* WMoIr₂Ru₄ in Amm2, orthorhombic: HSEsol calculated band gap 0.0 eV